First-principles data

According to r²SCAN, Pb2Cd2Sr3 in Immm, No. 71 has a formation energy of -0.56 eV/atom.

According to r²SCAN+rVV10, GaMn3Cu2O8 in P4_32_12, No. 96 has a formation energy of -1.76 eV/atom.